Simulation summary

gas-phase protonolysis Rh(Me-amd)(CO)2 + N2H4 → Rh(NH2NH)(CO)2 + HMe-amd, HMe-amd: N,N'-dimethylacetamidine, Me-amd: N,N'-dimethylacetamidinate; transition-state theory with Eckart tunneling on ωB97M-V//ωB97X-D3(BJ) (remark: this method missed its lab check on rates; overstated, as the saddle lies below the reactants); log10 P_rxn (per collision, T = 100 °C, high-pressure limit): -4.5; log10 P_rxn (per collision, T = 200 °C, high-pressure limit): -4.0; log10 P_rxn (per collision, T = 300 °C, high-pressure limit): -4.2; log10 P_rxn (per collision, T = 400 °C, high-pressure limit): -4.4
gas-phase reaction CoCp2 + C6H5OH → Co(OC6H5)Cp + CpH, second reactant: a molecular model of a phenolic hydroxyl; surface modeled: an oxidised carbon mask, or a resist; transition-state theory with Eckart tunneling on ωB97M-V//ωB97X-D3(BJ) (remark: not checked against measurements; needs a change of spin, so may be far slower; another path, which needs no crossing of spins, may set the rate); log10 of the reaction probability per collision at 100 °C, quartet path, high-pressure limit: -12.8; log10 of the reaction probability per collision at 200 °C, quartet path, high-pressure limit: -11.1; log10 of the reaction probability per collision at 300 °C, quartet path, high-pressure limit: -10.1; log10 of the reaction probability per collision at 400 °C, quartet path, high-pressure limit: -9.3